Simulation summary

r2SCAN+rVV10 run on Na2BeI4 [Pnma, No. 62] finished: pressure coefficient of the mean refractive index = 41.34 10⁻³ per GPa, stress-optical constant C_max = 14.8 per TPa, highest AO figure of merit for longitudinal acoustic waves = 54.92 10⁻¹⁵ s³/kg, maximum Brillouin figure of merit n⁷p²/(ρv) = 321.6 10⁻⁹ m² s/kg